First-principles data

According to hybrid DFT (HSE06), 211 MAX phase Hf2AlC has a density of states within about 0.2 eV of the Fermi level of 0.234 states/eV per atom, a shear modulus (Hill average) of 117.6 GPa, a Young's modulus (Hill average) of 277.4 GPa, an elastic constant C11 of 317.0 GPa, an elastic constant C12 of 63.14 GPa and an elastic constant C13 of 65.80 GPa.

According to SOGGA, Mo3AlC2 (P63/mmc) has a formation energy of -0.1 eV/atom.